Relaxed structures from a DFT study of Hf on Si's site near the interface of pseudomorphic Si0.75Ge0.25 on Si(001)

They can include metastable forms and reference structures, such as a clean host or a free molecule. Learned potentials proposed many of the starting structures, and made any amorphous part.

A periodic cell (Ge30HfSi209, charge -2), relaxed in r2SCAN:
240
Lattice="12.174 0 0 0 12.174 0 0 0 32.9198" pbc="T T T"
Si 7.925 0.603 0.691
Si 11.573 1.859 0.693
Si 3.048 3.036 0.712
Si 6.69 4.291 0.694
Ge 10.354 5.483 0.716
Si 1.839 6.688 0.712
Si 5.48 7.928 0.712
Ge 9.131 9.14 0.717
Ge 0.639 10.312 0.693
Si 4.28 11.566 0.718
Ge 0.028 0.032 2.087
Si 3.676 1.22 2.079
Ge 7.327 2.45 2.085
Si 10.987 3.643 2.102
Si 2.423 4.855 2.062
Si 6.122 6.113 2.061
Si 9.766 7.318 2.125
Si 1.245 8.484 2.11
Si 4.872 9.742 2.092
Si 8.487 10.984 2.091
Ge 4.266 5.502 3.44
Si 7.93 6.718 3.442
Si 1.883 0.614 3.462
Si 5.486 1.805 3.459
Si 9.185 3.044 3.472
Si 0.622 4.282 3.458
Si 11.599 7.904 3.48
Si 3.056 9.139 3.468
Si 6.69 10.357 3.464
Ge 10.324 11.577 3.497
Si 6.108 0.011 4.834
Si 3.633 7.324 4.843
Si 7.323 8.525 4.797
Si 10.997 9.723 4.831
Si 2.484 10.979 4.821
Si 9.752 1.263 4.883
Ge 1.24 2.441 4.86
Ge 4.891 3.633 4.877
Ge 8.559 4.888 4.856
Si 0.028 6.085 4.853
Si 7.916 0.662 6.199
Si 1.845 6.689 6.226
Ge 5.505 7.893 6.205
Ge 9.168 9.089 6.209
Ge 0.643 10.383 6.228
Si 4.279 11.624 6.193
Si 11.574 1.832 6.261
Si 3.054 3.058 6.284
Si 6.731 4.263 6.26
Si 10.414 5.473 6.253
Si 3.677 1.23 7.615
Si 7.332 2.447 7.611
Si 11.015 3.656 7.627
Si 2.457 4.886 7.626
Si 6.109 6.062 7.623
Si 9.767 7.256 7.627
Si 1.23 8.507 7.578
Ge 4.905 9.799 7.591
Ge 8.58 11.012 7.588
Si 0.036 0.048 7.654
Si 1.866 0.661 9.011
Si 5.498 1.863 8.966
Si 9.184 3.018 8.956
Si 0.653 4.278 9.02
Si 4.291 5.458 8.985
Si 7.94 6.657 8.965
Ge 11.603 7.91 9.025
Ge 3.024 9.158 8.986
Si 6.748 10.405 8.956
Si 10.408 11.586 9.021
Si 8.573 4.827 10.299
Ge 7.361 8.562 10.306
Ge 6.138 0.042 10.367
Si 9.77 1.223 10.365
Si 1.313 2.49 10.4
Si 4.885 3.645 10.368
Si 0.103 6.083 10.429
Ge 3.667 7.284 10.393
Si 10.977 9.767 10.405
Si 2.396 10.995 10.367
Si 6.781 4.201 11.649
Ge 10.365 5.505 11.734
Si 5.535 7.961 11.69
Si 7.98 0.628 11.776
Ge 11.625 1.82 11.751
Si 3.095 3.139 11.829
Si 9.154 9.165 11.764
Si 0.623 10.357 11.764
Ge 4.235 11.591 11.753
Si 1.9 6.645 11.87
Si 6.203 6.092 12.852
Si 3.62 1.254 13.134
Si 7.365 2.453 13.119
Si 9.702 7.331 13.125
Si 1.239 8.533 13.11
Si 8.54 10.964 13.145
Ge 11.03 3.685 13.201
Ge 4.885 9.717 13.172
Si 0.023 12.147 13.162
Si 2.73 4.96 13.341
Si 1.823 0.631 14.519
Ge 5.525 1.729 14.491
Si 9.134 3.071 14.531
Si 0.759 4.319 14.515
Si 7.882 6.67 14.475
Ge 11.55 7.955 14.503
Si 2.976 9.217 14.53
Si 6.744 10.319 14.537
Si 10.358 11.558 14.511
Hf 4.876 5.677 14.966
Ge 9.708 1.211 15.909
Ge 1.198 2.451 15.921
Si 8.47 4.862 15.889
Ge 12.156 6.073 15.923
Si 7.274 8.475 15.88
Si 10.921 9.768 15.919
Si 2.392 11.011 15.904
Si 6.096 12.087 15.923
Si 4.814 3.383 16.028
Si 3.437 7.489 15.994
Si 7.869 0.581 17.301
Si 11.538 1.825 17.316
Si 6.653 4.223 17.274
Si 10.284 5.46 17.285
Si 5.419 7.92 17.259
Si 9.095 9.109 17.265
Si 0.579 10.36 17.279
Si 4.233 11.554 17.273
Si 2.998 2.977 17.391
Si 1.753 6.717 17.384
Si 6.041 6.075 18.619
Si 9.709 7.298 18.642
Si 8.489 10.93 18.648
Si 3.619 1.158 18.707
Si 7.286 2.416 18.658
Si 10.919 3.65 18.657
Si 2.416 4.862 18.677
Si 1.155 8.55 18.695
Si 4.839 9.736 18.65
Si 12.148 12.167 18.662
Si 5.458 1.816 20.023
Si 9.107 3.027 20.023
Si 0.577 4.257 20.019
Si 4.242 5.473 20.02
Si 7.875 6.688 19.991
Si 11.512 7.916 20.034
Si 3.015 9.128 20.021
Si 6.666 10.34 20.014
Si 10.318 11.548 20.011
Si 1.789 0.573 20.05
Si 9.718 1.201 21.377
Si 1.192 2.427 21.379
Si 4.851 3.646 21.378
Si 8.493 4.866 21.364
Si 12.146 6.085 21.379
Si 3.63 7.3 21.377
Si 7.273 8.509 21.368
Si 10.918 9.736 21.393
Si 2.409 10.936 21.405
Si 6.072 12.167 21.381
Si 7.897 0.599 22.743
Si 11.545 1.815 22.739
Si 3.022 3.04 22.735
Si 6.678 4.256 22.736
Si 10.32 5.472 22.732
Si 1.804 6.691 22.736
Si 5.456 7.908 22.737
Si 9.094 9.122 22.742
Si 4.245 11.563 22.743
Si 0.581 10.33 22.752
Si 3.637 1.217 24.097
Si 7.291 2.43 24.096
Si 10.936 3.646 24.094
Si 2.417 4.865 24.095
Si 6.071 6.082 24.096
Si 9.719 7.297 24.097
Si 1.198 8.509 24.107
Si 4.856 9.735 24.098
Si 8.502 10.95 24.105
Si 12.159 12.167 24.102
Si 1.814 0.607 25.458
Si 5.466 1.824 25.456
Si 9.116 3.038 25.458
Si 0.592 4.258 25.454
Si 4.247 5.474 25.454
Si 7.898 6.689 25.459
Si 11.546 7.903 25.462
Si 3.03 9.128 25.456
Si 6.68 10.343 25.464
Si 10.334 11.56 25.461
Si 6.076 -0.001 26.818
Si 9.731 1.215 26.82
Si 1.209 2.436 26.816
Si 4.861 3.65 26.815
Si 8.51 4.862 26.818
Si 12.162 6.08 26.82
Si 3.644 7.302 26.813
Si 7.298 8.517 26.819
Si 10.949 9.735 26.819
Si 2.428 10.957 26.816
Si 7.904 0.607 28.177
Si 11.56 1.828 28.178
Si 3.039 3.045 28.175
Si 6.686 4.256 28.178
Si 10.338 5.47 28.177
Si 1.821 6.696 28.173
Si 5.472 7.908 28.173
Si 9.125 9.13 28.179
Si 0.606 10.348 28.174
Si 4.253 11.566 28.18
Si 0.004 0.002 29.534
Si 3.652 1.222 29.539
Si 7.298 2.431 29.54
Si 10.954 3.651 29.545
Si 2.436 4.873 29.533
Si 6.079 6.083 29.535
Si 9.733 7.299 29.533
Si 1.221 8.525 29.534
Si 4.872 9.736 29.53
Si 8.521 10.959 29.539
Si 1.83 0.61 30.899
Si 5.476 1.828 30.907
Si 9.126 3.041 30.899
Si 0.617 4.266 30.896
Si 4.258 5.481 30.904
Si 7.905 6.697 30.89
Si 11.566 7.909 30.882
Si 3.055 9.126 30.895
Si 6.694 10.35 30.894
Si 10.353 11.575 30.891
Si 8.503 4.87 32.243
Si 0.027 6.1 32.247
Si 7.283 8.517 32.247
Si 10.961 9.737 32.223
Si 2.481 10.963 32.244
Si 6.094 -0.001 32.263
Si 9.749 1.221 32.263
Si 1.227 2.441 32.257
Si 4.865 3.656 32.268
Si 3.658 7.307 32.272

A periodic cell (Ge30HfSi209, charge -1, net moment 1 μB), relaxed in r2SCAN:
240
Lattice="12.174 0 0 0 12.174 0 0 0 32.9198" pbc="T T T"
Si 7.924 0.603 0.692
Si 11.573 1.859 0.694
Si 3.047 3.036 0.712
Si 6.69 4.291 0.694
Ge 10.354 5.483 0.716
Si 1.839 6.688 0.711
Si 5.48 7.928 0.711
Ge 9.131 9.139 0.717
Ge 0.638 10.312 0.693
Si 4.28 11.566 0.718
Ge 0.028 0.032 2.087
Si 3.676 1.22 2.078
Ge 7.327 2.451 2.085
Si 10.987 3.643 2.103
Si 2.424 4.856 2.062
Si 6.122 6.114 2.061
Si 9.767 7.318 2.124
Si 1.246 8.485 2.109
Si 4.873 9.742 2.092
Si 8.488 10.985 2.091
Ge 4.266 5.502 3.441
Si 7.93 6.718 3.442
Si 1.883 0.614 3.462
Si 5.486 1.805 3.46
Si 9.185 3.044 3.472
Si 0.622 4.282 3.458
Si 11.599 7.905 3.48
Si 3.056 9.139 3.468
Si 6.69 10.357 3.464
Ge 10.324 11.577 3.496
Si 6.108 0.012 4.835
Si 3.634 7.325 4.843
Si 7.323 8.525 4.797
Si 10.997 9.724 4.831
Si 2.484 10.98 4.821
Si 9.752 1.262 4.883
Ge 1.241 2.44 4.859
Ge 4.891 3.633 4.877
Ge 8.559 4.888 4.856
Si 0.029 6.086 4.854
Si 7.916 0.662 6.2
Si 1.845 6.689 6.226
Ge 5.504 7.893 6.205
Ge 9.168 9.089 6.209
Ge 0.642 10.383 6.228
Si 4.279 11.624 6.193
Si 11.575 1.832 6.26
Si 3.054 3.058 6.283
Si 6.732 4.263 6.259
Si 10.414 5.473 6.253
Si 3.678 1.23 7.614
Si 7.332 2.448 7.611
Si 11.017 3.655 7.626
Si 2.457 4.886 7.627
Si 6.11 6.062 7.622
Si 9.767 7.257 7.627
Si 1.229 8.508 7.578
Ge 4.904 9.799 7.59
Ge 8.579 11.011 7.588
Si 0.036 0.048 7.653
Si 1.867 0.662 9.011
Si 5.498 1.863 8.966
Si 9.185 3.018 8.955
Si 0.653 4.278 9.02
Si 4.292 5.458 8.986
Si 7.941 6.658 8.965
Ge 11.603 7.91 9.025
Ge 3.024 9.159 8.986
Si 6.747 10.403 8.956
Si 10.407 11.586 9.02
Si 8.575 4.828 10.298
Ge 7.361 8.562 10.308
Ge 6.138 0.042 10.367
Si 9.77 1.224 10.366
Si 1.314 2.491 10.402
Si 4.886 3.645 10.368
Si 0.102 6.084 10.429
Ge 3.667 7.285 10.392
Si 10.977 9.768 10.405
Si 2.396 10.995 10.367
Si 6.783 4.199 11.646
Ge 10.365 5.504 11.734
Si 5.534 7.96 11.689
Si 7.98 0.628 11.776
Ge 11.625 1.821 11.751
Si 3.097 3.14 11.83
Si 9.154 9.165 11.764
Si 0.622 10.358 11.764
Ge 4.236 11.59 11.752
Si 1.899 6.646 11.868
Si 6.204 6.089 12.85
Si 3.621 1.253 13.135
Si 7.365 2.453 13.118
Si 9.702 7.332 13.125
Si 1.238 8.532 13.11
Si 8.54 10.965 13.146
Ge 11.033 3.686 13.201
Ge 4.885 9.717 13.171
Si 0.022 12.148 13.162
Si 2.731 4.964 13.34
Si 1.823 0.63 14.519
Ge 5.525 1.73 14.491
Si 9.135 3.072 14.53
Si 0.761 4.32 14.516
Si 7.88 6.67 14.474
Ge 11.549 7.954 14.503
Si 2.977 9.214 14.529
Si 6.742 10.32 14.537
Si 10.358 11.558 14.512
Hf 4.879 5.68 14.966
Ge 9.709 1.212 15.909
Ge 1.198 2.451 15.921
Si 8.469 4.862 15.888
Ge 12.156 6.072 15.924
Si 7.274 8.476 15.882
Si 10.921 9.767 15.919
Si 2.394 11.009 15.902
Si 6.095 12.088 15.923
Si 4.816 3.386 16.027
Si 3.433 7.486 15.997
Si 7.87 0.58 17.3
Si 11.538 1.826 17.315
Si 6.654 4.221 17.275
Si 10.283 5.461 17.284
Si 5.418 7.92 17.258
Si 9.096 9.108 17.265
Si 0.58 10.358 17.278
Si 4.233 11.553 17.273
Si 2.999 2.978 17.39
Si 1.75 6.717 17.388
Si 6.04 6.075 18.619
Si 9.709 7.298 18.643
Si 4.839 9.736 18.65
Si 8.49 10.93 18.648
Si 3.619 1.158 18.707
Si 7.286 2.415 18.658
Si 10.918 3.65 18.657
Si 2.416 4.862 18.678
Si 1.154 8.551 18.697
Si 12.149 12.167 18.661
Si 1.789 0.573 20.049
Si 5.458 1.815 20.024
Si 9.106 3.028 20.023
Si 0.576 4.257 20.019
Si 4.242 5.473 20.021
Si 7.875 6.688 19.99
Si 11.511 7.917 20.036
Si 3.015 9.127 20.021
Si 6.666 10.339 20.014
Si 10.318 11.548 20.011
Si 9.718 1.201 21.377
Si 1.192 2.426 21.378
Si 4.851 3.645 21.379
Si 8.492 4.866 21.364
Si 12.146 6.085 21.378
Si 3.63 7.3 21.377
Si 7.273 8.509 21.369
Si 10.916 9.737 21.394
Si 2.41 10.935 21.404
Si 6.072 12.166 21.381
Si 7.897 0.598 22.743
Si 11.544 1.815 22.738
Si 3.021 3.04 22.734
Si 6.677 4.256 22.736
Si 10.319 5.472 22.731
Si 1.803 6.69 22.736
Si 5.456 7.907 22.738
Si 9.094 9.122 22.743
Si 4.244 11.562 22.743
Si 0.58 10.329 22.751
Si 3.637 1.217 24.097
Si 7.291 2.43 24.096
Si 10.936 3.646 24.093
Si 2.417 4.865 24.095
Si 6.071 6.082 24.096
Si 9.719 7.297 24.097
Si 1.198 8.509 24.106
Si 4.856 9.735 24.099
Si 8.501 10.95 24.107
Si 12.158 12.167 24.102
Si 1.813 0.607 25.458
Si 5.465 1.824 25.455
Si 9.116 3.037 25.458
Si 0.592 4.257 25.453
Si 4.246 5.474 25.454
Si 7.898 6.689 25.459
Si 11.546 7.903 25.462
Si 3.03 9.127 25.456
Si 6.679 10.343 25.465
Si 10.334 11.559 25.461
Si 6.075 -0.001 26.819
Si 9.731 1.214 26.82
Si 1.208 2.436 26.816
Si 4.861 3.65 26.815
Si 8.51 4.862 26.818
Si 12.162 6.08 26.82
Si 3.644 7.302 26.813
Si 7.298 8.517 26.819
Si 10.949 9.735 26.819
Si 2.428 10.957 26.816
Si 7.903 0.607 28.177
Si 11.56 1.827 28.179
Si 3.038 3.044 28.175
Si 6.685 4.256 28.178
Si 10.338 5.47 28.178
Si 1.82 6.696 28.173
Si 5.472 7.907 28.172
Si 9.124 9.129 28.179
Si 0.605 10.347 28.174
Si 4.252 11.566 28.18
Si 0.005 0.001 29.534
Si 3.651 1.222 29.539
Si 7.298 2.432 29.54
Si 10.955 3.652 29.545
Si 2.436 4.873 29.534
Si 6.079 6.083 29.535
Si 9.733 7.3 29.533
Si 1.221 8.524 29.534
Si 4.872 9.736 29.529
Si 8.521 10.959 29.538
Si 1.83 0.61 30.899
Si 5.476 1.828 30.907
Si 9.125 3.041 30.899
Si 0.617 4.266 30.896
Si 4.258 5.481 30.904
Si 7.905 6.697 30.89
Si 11.566 7.909 30.882
Si 3.055 9.126 30.894
Si 6.694 10.35 30.894
Si 10.353 11.574 30.891
Si 8.503 4.87 32.244
Si 0.027 6.101 32.248
Si 7.283 8.518 32.248
Si 10.961 9.738 32.224
Si 2.481 10.963 32.244
Si 6.095 -0.001 32.263
Si 9.749 1.221 32.263
Si 1.227 2.441 32.257
Si 4.865 3.657 32.268
Si 3.658 7.307 32.271

A periodic cell (Ge30HfSi209), relaxed in r2SCAN:
240
Lattice="12.174 0 0 0 12.174 0 0 0 32.9198" pbc="T T T"
Si 7.914 0.599 0.686
Si 11.563 1.854 0.691
Si 3.038 3.033 0.709
Si 6.679 4.286 0.689
Ge 10.343 5.475 0.71
Si 1.83 6.684 0.707
Si 5.469 7.924 0.705
Ge 9.121 9.134 0.711
Ge 0.629 10.309 0.689
Si 4.269 11.565 0.711
Ge 0.013 0.025 2.082
Si 3.661 1.215 2.075
Ge 7.309 2.443 2.078
Si 10.969 3.635 2.099
Si 2.408 4.851 2.059
Si 6.105 6.107 2.053
Si 9.749 7.307 2.113
Si 1.23 8.48 2.103
Si 4.855 9.738 2.081
Si 8.473 10.977 2.082
Ge 4.249 5.496 3.435
Si 7.91 6.71 3.432
Si 1.866 0.608 3.457
Si 5.47 1.798 3.456
Si 9.163 3.032 3.466
Si 0.604 4.274 3.454
Si 11.579 7.891 3.465
Si 3.04 9.134 3.46
Si 6.668 10.354 3.451
Ge 10.307 11.567 3.487
Si 6.089 0.002 4.83
Ge 8.532 4.878 4.844
Si 0.005 6.077 4.847
Si 3.612 7.318 4.835
Si 7.289 8.518 4.779
Si 10.97 9.705 4.814
Si 2.465 10.972 4.815
Si 9.724 1.247 4.877
Ge 1.216 2.432 4.855
Ge 4.87 3.626 4.87
Si 7.892 0.647 6.204
Si 11.543 1.819 6.25
Si 10.382 5.465 6.238
Si 1.821 6.681 6.216
Ge 5.479 7.885 6.197
Ge 9.127 9.086 6.184
Ge 0.616 10.357 6.204
Si 4.261 11.613 6.189
Si 3.032 3.047 6.274
Si 6.708 4.253 6.254
Si 12.167 0.012 7.618
Si 3.656 1.22 7.607
Si 7.307 2.438 7.607
Si 10.972 3.645 7.612
Si 2.429 4.876 7.612
Si 6.082 6.054 7.614
Si 9.71 7.255 7.593
Si 1.207 8.498 7.572
Ge 4.881 9.787 7.588
Ge 8.545 10.988 7.592
Si 1.826 0.605 8.957
Si 5.478 1.853 8.966
Si 9.147 3.019 8.963
Si 0.613 4.265 8.988
Si 4.262 5.445 8.973
Si 7.905 6.652 8.963
Ge 11.535 7.926 8.971
Ge 3.006 9.14 8.989
Si 6.716 10.377 8.971
Si 10.376 11.574 9.014
Si 1.237 2.42 10.315
Si 8.518 4.828 10.312
Si 0.001 6.093 10.344
Ge 7.328 8.534 10.337
Ge 6.116 0.03 10.369
Si 9.732 1.212 10.358
Si 4.867 3.645 10.361
Ge 3.664 7.266 10.394
Si 10.954 9.761 10.402
Si 2.379 10.981 10.364
Ge 11.588 1.799 11.739
Si 3.027 3.01 11.699
Si 6.728 4.228 11.694
Ge 10.322 5.508 11.73
Si 1.775 6.697 11.741
Si 5.521 7.903 11.749
Si 7.951 0.624 11.78
Si 9.14 9.159 11.772
Si 0.609 10.345 11.764
Ge 4.222 11.574 11.757
Si 2.277 4.801 12.994
Si 6.274 6.102 13.014
Si 3.598 1.237 13.14
Si 7.311 2.446 13.12
Si 9.732 7.347 13.142
Si 1.252 8.531 13.121
Si 8.533 10.969 13.149
Ge 10.919 3.648 13.177
Ge 4.891 9.71 13.179
Si 0.005 12.138 13.158
Si 1.813 0.597 14.517
Ge 5.476 1.789 14.514
Si 9.068 3.06 14.541
Si 0.603 4.255 14.52
Hf 4.256 5.489 14.515
Si 7.955 6.708 14.533
Ge 11.577 7.962 14.51
Si 6.742 10.344 14.549
Si 10.353 11.557 14.517
Si 3.017 9.153 14.551
Ge 9.716 1.218 15.914
Ge 1.223 2.432 15.922
Si 8.514 4.879 15.914
Ge 0.019 6.086 15.929
Si 7.318 8.517 15.907
Si 10.947 9.777 15.927
Si 2.421 10.977 15.9
Si 6.092 12.128 15.925
Si 4.921 3.528 16.062
Si 3.604 7.463 16.056
Si 7.881 0.596 17.31
Si 11.555 1.83 17.319
Si 6.735 4.26 17.331
Si 10.328 5.467 17.298
Si 5.508 7.955 17.318
Si 9.131 9.131 17.283
Si 0.606 10.361 17.282
Si 4.251 11.557 17.278
Si 3.052 3.019 17.352
Si 1.823 6.72 17.36
Si 12.172 -0.001 18.662
Si 3.645 1.187 18.683
Si 7.327 2.431 18.683
Si 10.952 3.655 18.669
Si 2.444 4.871 18.678
Si 6.087 6.097 18.659
Si 9.736 7.306 18.651
Si 1.191 8.545 18.683
Si 4.882 9.763 18.678
Si 8.514 10.949 18.66
Si 1.818 0.593 20.036
Si 5.48 1.827 20.023
Si 9.144 3.035 20.043
Si 0.609 4.264 20.024
Si 4.268 5.484 20.028
Si 7.912 6.703 20.019
Si 11.545 7.922 20.032
Si 3.042 9.136 20.02
Si 6.699 10.364 20.04
Si 10.343 11.562 20.018
Si 6.094 0.013 21.395
Si 9.748 1.21 21.393
Si 1.217 2.434 21.381
Si 4.872 3.654 21.383
Si 8.521 4.873 21.38
Si 12.171 6.091 21.381
Si 3.65 7.31 21.381
Si 7.301 8.525 21.385
Si 10.942 9.743 21.391
Si 2.432 10.949 21.394
Si 11.571 1.823 22.748
Si 3.043 3.046 22.738
Si 6.697 4.263 22.741
Si 10.347 5.48 22.741
Si 1.824 6.699 22.739
Si 5.475 7.916 22.742
Si 0.602 10.343 22.747
Si 4.261 11.569 22.743
Si 7.918 0.613 22.752
Si 9.121 9.134 22.751
Si 3.651 1.221 24.1
Si 7.307 2.44 24.105
Si 10.956 3.653 24.1
Si 2.433 4.872 24.097
Si 6.085 6.088 24.099
Si 9.738 7.304 24.102
Si 1.213 8.519 24.104
Si 4.869 9.742 24.101
Si 8.518 10.959 24.11
Si 0.002 12.172 24.106
Si 1.827 0.611 25.461
Si 5.478 1.827 25.457
Si 9.132 3.045 25.463
Si 0.608 4.263 25.458
Si 4.259 5.479 25.456
Si 7.912 6.694 25.459
Si 11.562 7.912 25.463
Si 3.042 9.133 25.457
Si 6.691 10.348 25.464
Si 10.348 11.567 25.464
Si 6.082 0.002 26.819
Si 9.739 1.22 26.823
Si 1.216 2.439 26.819
Si 4.868 3.653 26.815
Si 8.519 4.868 26.82
Si 12.171 6.086 26.821
Si 3.651 7.306 26.813
Si 7.305 8.521 26.818
Si 10.956 9.74 26.821
Si 2.436 10.959 26.817
Si 7.908 0.609 28.177
Si 11.566 1.831 28.18
Si 3.044 3.046 28.176
Si 6.691 4.258 28.177
Si 10.344 5.475 28.178
Si 1.827 6.699 28.174
Si 5.477 7.91 28.17
Si 9.13 9.132 28.178
Si 0.611 10.35 28.175
Si 4.258 11.567 28.179
Si 0.004 0.002 29.533
Si 3.651 1.222 29.538
Si 7.297 2.432 29.538
Si 10.955 3.654 29.544
Si 2.436 4.874 29.532
Si 6.078 6.084 29.532
Si 9.733 7.301 29.532
Si 1.221 8.525 29.534
Si 4.872 9.735 29.527
Si 8.52 10.959 29.537
Si 1.827 0.61 30.897
Si 5.473 1.827 30.904
Si 9.123 3.039 30.895
Si 0.615 4.265 30.894
Si 4.256 5.48 30.9
Si 7.902 6.696 30.886
Si 11.564 7.909 30.881
Si 3.053 9.126 30.891
Si 6.691 10.348 30.891
Si 10.351 11.573 30.889
Si 8.494 4.866 32.239
Si 0.019 6.098 32.246
Si 7.275 8.514 32.243
Si 10.953 9.736 32.222
Si 2.472 10.961 32.24
Si 9.741 1.218 32.26
Si 1.219 2.438 32.256
Si 4.856 3.654 32.264
Si 3.65 7.304 32.267
Si 6.086 12.17 32.258
